First-principles data

Co2AlSi2 (P-3m1), Sn substituting for Al, 1 in 9; WC (remark: doubtful: it includes the strain energy of another functional's geometry); energy of substitution 2.19 eV
AlGa4La (Cmcm), (1 1 0)-oriented surface, d_slab = 12.9 Å; hybrid DFT (HSE06); work function 3.29 eV
Y4ScAs5 (I4/m), Hf substituting for Sc, 1 in 4; optB86b-vdW; N(E) within ~0.4 eV of EF 0.139 states/eV per atom
F4Ir (Fdd2), (1 0 0)-oriented surface, d_slab = 11.7 Å; hybrid DFT (HSE06); magnetization M 0.36 μB per atom
β-LiPb, neutral antisite Pb on the Li sublattice, 32-atom supercell, Pb-rich conditions; DFT (PBEsol); defect formation enthalpy ΔHf 0.60 eV
Cr2Pt8V (Immm); DFT (r2SCAN); magnetization M 0.50 μB per atom
HfSn2S3Se3 (P3m1); r²SCAN+D3(BJ); a-axis lattice constant 3.723 Å; unit-cell edge length c 18.24 Å
MoSi2Ta2 (P4/mbm), (1 0 0)-oriented surface, d_slab = 6.5 Å; DFT (PBEsol); surface formation energy 2.63 J/m2
Co2Fe3Ni3 (P4mm); DFT (r2SCAN); N(E) within ~0.4 eV of EF 0.769 states/eV per atom; spin polarization around the Fermi energy -64.56 %; largest on-site spin moment 3.002 μ_B
OS2Sb2 (Cmc2_1), (1 0 0)-oriented surface, d_slab = 5.8 Å; DFT (PBEsol) (remark: doubtful: the cells may differ in a second way, such as a distortion that only some of them made, so their differences needn't come from the stated change); electron affinity χ 4.41 eV
Au2Cu13 (P-1); BEEF-vdW (remark: doubtful: it includes the strain energy of another functional's geometry); formation energy per atom 0.02 eV/atom
rock-salt BaO (Fm-3m), P substituting for O, 1 in 16; hybrid DFT (HSE06); theoretical largest energy gap near the Fermi level 1.997 eV; theoretical highest occupied to lowest unoccupied eigenvalue gap 0.000 eV; total spin moment ms of the cell 1 μ_B; largest on-site spin moment 0.330 μ_B; vs measured: undoped BaO (Fm-3m): band gap 4.2 eV (single crystal)
AuIn5Sc (P4/mmm), substitutional Al impurity at the In site (11-fold site), substitution level 1/20; DFT (r2SCAN); energy of substitution 0.10 eV
Ag5BaGa2 (Immm); DFT (r2SCAN); a-axis lattice constant 4.325 Å; cell parameter along the b axis 7.551 Å; unit-cell edge length c 10.49 Å; crystallographic density Dx 7.909 g/cm^3; nearest-neighbor distance averaged over all atoms 2.716 Å; minimum interatomic distance 2.610 Å
Li2MgO4Ti (I-4m2), (1 0 0)-oriented surface, d_slab = 8.1 Å; hybrid DFT (HSE06); ionization potential (IP) 6.81 eV
AsCrSe (P2_13), (0 0 1)-oriented surface, d_slab = 12.1 Å; PBEsol+DMFT; highest long-lived on-site d-electron moment in the paramagnetic (PM) phase 3.432 μ_B; maximum instantaneous local moment of a d shell 3.637 μ_B
Se2TeZn3 (I2_12_12_1); DFT (r2SCAN); mean bond length at the Se site for 4-fold coordination 2.520 Å
MgS7TeZn7 (P1), neutral Zn monovacancy (site 3 of 7), 32-site supercell, all Δμ = 0 relative to the elemental phases; DFT (LDA) (remark: doubtful: it includes the strain energy of another functional's geometry); defect formation enthalpy ΔHf 2.41 eV
Pd5Al6 (C2/m), (110) surface, 11.0 Å film; DFT (r2SCAN); surface formation energy 1.67 J/m2
Pt3V2 (I4/mmm), (1 1 0)-oriented surface, d_slab = 3.8 Å; DFT (r2SCAN) (remark: doubtful); N(E) within ~0.2 eV of EF 1.286 states/eV per atom
TaNb5B8 (C2); DFT (r2SCAN); crystallographic density Dx 8.322 g/cm^3; nearest-neighbor distance averaged over all atoms 2.070 Å; a-axis lattice constant 4.559 Å; cell parameter along the b axis 14.07 Å; unit-cell edge length c 4.559 Å; conventional-cell β 92.89 deg
Pb3Se5Sn2 (R-3m); DFT (r2SCAN); a-axis lattice constant 4.323 Å; unit-cell edge length c 53.00 Å; crystallographic density Dx 7.281 g/cm^3; nearest-neighbor distance averaged over all atoms 3.045 Å; minimum interatomic distance 3.020 Å
TeZr, free-standing 2D crystal; SG4; work function 3.54 eV
BiKSeTe (R3m), (11-20)-oriented surface, d_slab = 10.9 Å; DFT (r2SCAN); surface formation energy 0.39 J/m2